Computed values

- BiIrTi6 (space group Pm-3, cubic), +1% isotropic strain within the (001) plane: PET-OMat-S (machine-learned potential) lowest optical-branch frequency at the BZ center (negative for an imaginary mode) 94.64 cm^-1
- TiSiC2 (space group P-4m2): PET-MAD-S 1.6 (machine-learned potential) lowest optical-branch frequency at the BZ center (negative for an imaginary mode) 294.5 cm^-1
- Ge2MgO5 (space group Cmcm, orthorhombic): r²SCAN lowest optical-branch frequency at the BZ center (negative for an imaginary mode) 119.7 cm^-1
- Cs2HfCl4Br2 (space group C2/m), +2% biaxial strain in the (100) plane: PBEsol lowest optical-branch frequency at the BZ center (negative for an imaginary mode) 32.37 cm^-1, relative permittivity ε_r (electronic contribution, averaged over directions) 3.162, directionally averaged long-wavelength refractive index 1.778
- Al2AsP (space group P3m1, trigonal): r²SCAN lowest optical-branch frequency at the BZ center (negative for an imaginary mode) 94.39 cm^-1, Tr(κ_L)/3 at room temperature 60.63 W m⁻¹ K⁻¹, κ_ph(300 K) perpendicular to the c axis 67.50 W m⁻¹ K⁻¹, c-axis component of the lattice thermal conductivity tensor at room temperature 46.90 W m⁻¹ K⁻¹, directionally averaged lattice thermal conductivity at room temperature without isotope scattering 60.63 W m⁻¹ K⁻¹
- Au2In2MgNa (space group P-3m1, trigonal): r²SCAN lowest optical-branch frequency at the BZ center (negative for an imaginary mode) 25.69 cm^-1
- HfN2Sn2Zr3 (space group P3m1, trigonal): PBEsol lowest optical-branch frequency at the BZ center (negative for an imaginary mode) 64.50 cm^-1, phonon-induced electrical resistivity parallel to the basal plane at room temperature 12.32 μΩ·cm, ρ_ph(300 K) along c 42.48 μΩ·cm, e-ph coupling constant 0.407, electronic mean free path at room temperature 8.052 nm
- Se5Sn4Sr (space group Immm, orthorhombic), uniaxial [010] strain of -3%, laterally clamped: PET-OMAD-S (machine-learned potential) lowest optical-branch frequency at the BZ center (negative for an imaginary mode) 39.96 cm^-1
- Ta10VZr (space group C2/m, monoclinic): r²SCAN lowest optical-branch frequency at the BZ center (negative for an imaginary mode) 56.44 cm^-1
- RuTa2W2 (space group I4/mmm, tetragonal): vdW-DF2 lowest optical-branch frequency at the BZ center (negative for an imaginary mode) 94.54 cm^-1
- Ga2GeSe (space group I-42d, tetragonal), pressure: 4 GPa: HSE06 lowest optical-branch frequency at the BZ center (negative for an imaginary mode) 63.67 cm^-1
- As2Mg2PSbSi2 (space group C2, monoclinic), -1.5% isotropic strain within the (001) plane: PBEsol lowest optical-branch frequency at the BZ center (negative for an imaginary mode) 61.52 cm^-1
- Sr3MgAg2 (space group P4/mmm): HSE06 lowest optical-branch frequency at the BZ center (negative for an imaginary mode) 45.78 cm^-1
- BaAuInGe2 (space group I-4m2): PBEsol lowest optical-branch frequency at the BZ center (negative for an imaginary mode) -36.31 cm^-1
- Hf4CuGa (space group I422), on the lattice of Ta4CuGa: PBEsol lowest optical-branch frequency at the BZ center (negative for an imaginary mode) 67.54 cm^-1
- Ge2S3SeSn2 (space group Cm, monoclinic), +1% isotropic strain within the (001) plane: r²SCAN (remark: doubtful: it relaxed to a cell whose proportions differ from the given one's by over 8%) lowest optical-branch frequency at the BZ center (negative for an imaginary mode) 55.51 cm^-1